Computed values

ωB97M-V//ωB97X-D3(BJ) run on gas-phase ion-pair formation e⁻ + pyrimidine → C4H3N2⁺ (SMILES [c]1cncnc1) + H⁻ + e⁻ (remark: not checked against measurements) finished: 0 K thermochemical limit for the reaction = 13.04 eV